Computed values

Crystal; Space group; Case; Method; Remark; E(q = +1, Req of q = 0) − E(q = +1, Req of q = +1) [eV]; Huang–Rhys factor S for relaxation in charge state +1 from the geometry of charge state 0
monoclinic hafnia; P21/c, monoclinic; Ba atom occupying a Hf lattice site (Ba_{Hf}), total magnetic moment 1 μB for q = +1 and 0 μB for q = 0; r2SCAN; "from an extrapolated curve; such values missed their lab check"; 0.72; 21